Computed values

Co₂NiB (space group I4̄) was studied in PET-OMat-S (machine-learned potential) (remark: without LO-TO splitting), where its top zone-centre optical mode equals 513 cm^-1.